Compound & Space group & Method & Result \\
\hline
Nb$_{3}$V$_{2}$Mo$_{3}$ & Immm, No. 71 & DFT-r2SCAN & imaginary dielectric function ε$_{2}$ (interband only) at 0.5 eV 103; imaginary dielectric function ε$_{2}$ (interband only) at 0.75 eV 65; imaginary dielectric function ε$_{2}$ (interband only) at 1 eV 50; imaginary dielectric function ε$_{2}$ (interband only) at 1.25 eV 39; imaginary dielectric function ε$_{2}$ (interband only) at 1.5 eV 33; imaginary dielectric function ε$_{2}$ (interband only) at 2 eV 27 \\
LaMgAuGe$_{2}$ & I$\bar{4}$m2, No. 119 & DFT-r2SCAN & imaginary dielectric function ε$_{2}$ (interband only) at 0.5 eV 38; imaginary dielectric function ε$_{2}$ (interband only) at 0.75 eV 23; imaginary dielectric function ε$_{2}$ (interband only) at 1 eV 22; imaginary dielectric function ε$_{2}$ (interband only) at 1.25 eV 15; imaginary dielectric function ε$_{2}$ (interband only) at 1.5 eV 18; imaginary dielectric function ε$_{2}$ (interband only) at 2 eV 18 \\
PdCuAg$_{2}$ & P4/mmm, No. 123 & DFT-r2SCAN & imaginary dielectric function ε$_{2}$ (interband only) at 3 eV 9.8; imaginary dielectric function ε$_{2}$ (interband only) at 5 eV 4.1 \\
Th$_{6}$C$_{3}$N$_{2}$H & C2/m, No. 12 & DFT-r2SCAN & imaginary dielectric function ε$_{2}$ (interband only) at 3 eV 6.9; imaginary dielectric function ε$_{2}$ (interband only) at 5 eV 7.7 \\
Zr3Co2NiAl3 & P-62m & DFT-r2SCAN & imaginary dielectric function ε$_{2}$ (interband only) at 0.5 eV 26; imaginary dielectric function ε$_{2}$ (interband only) at 0.75 eV 22; imaginary dielectric function ε$_{2}$ (interband only) at 1 eV 25; imaginary dielectric function ε$_{2}$ (interband only) at 1.25 eV 33; imaginary dielectric function ε$_{2}$ (interband only) at 1.5 eV 33; imaginary dielectric function ε$_{2}$ (interband only) at 2 eV 34 \\
FeCoP2 & P21/m & DFT-r2SCAN & imaginary dielectric function ε$_{2}$ (interband only) at 0.5 eV 8.7; imaginary dielectric function ε$_{2}$ (interband only) at 0.75 eV 11; imaginary dielectric function ε$_{2}$ (interband only) at 1 eV 16; imaginary dielectric function ε$_{2}$ (interband only) at 1.25 eV 19; imaginary dielectric function ε$_{2}$ (interband only) at 1.5 eV 16; imaginary dielectric function ε$_{2}$ (interband only) at 2 eV 19 \\
PdBi & P6$_{3}$/mmc, No. 194 & DFT-r2SCAN & imaginary dielectric function ε$_{2}$ (interband only) at 0.5 eV 36; imaginary dielectric function ε$_{2}$ (interband only) at 0.75 eV 49; imaginary dielectric function ε$_{2}$ (interband only) at 1 eV 49; imaginary dielectric function ε$_{2}$ (interband only) at 1.25 eV 39; imaginary dielectric function ε$_{2}$ (interband only) at 1.5 eV 24; imaginary dielectric function ε$_{2}$ (interband only) at 2 eV 14 \\
La$_{2}$Cu$_{5}$Zn$_{12}$ & R$\bar{3}$m, No. 166 & DFT-r2SCAN & imaginary dielectric function ε$_{2}$ (interband only) at 3 eV 8.5; imaginary dielectric function ε$_{2}$ (interband only) at 5 eV 6.7 \\
Co$_{2}$Rh$_{3}$ & C2/m, No. 12 & DFT-r2SCAN & imaginary dielectric function ε$_{2}$ (interband only) at 0.5 eV 162; imaginary dielectric function ε$_{2}$ (interband only) at 0.75 eV 94; imaginary dielectric function ε$_{2}$ (interband only) at 1 eV 76; imaginary dielectric function ε$_{2}$ (interband only) at 1.25 eV 58; imaginary dielectric function ε$_{2}$ (interband only) at 1.5 eV 47; imaginary dielectric function ε$_{2}$ (interband only) at 2 eV 29 \\
A15 Ta & - & DFT-r2SCAN & imaginary dielectric function ε$_{2}$ (interband only) at 3 eV 18; imaginary dielectric function ε$_{2}$ (interband only) at 5 eV 10 \\
Ta$_{2}$NbB$_{6}$ & P6/mmm, No. 191 & DFT-r2SCAN & imaginary dielectric function ε$_{2}$ (interband only) at 3 eV 7.0; imaginary dielectric function ε$_{2}$ (interband only) at 5 eV 9.8 \\
La$_{3}$Ni$_{4}$Al$_{7}$ & C2/m, No. 12 & DFT-r2SCAN & imaginary dielectric function ε$_{2}$ (interband only) at 3 eV 14; imaginary dielectric function ε$_{2}$ (interband only) at 5 eV 8.9 \\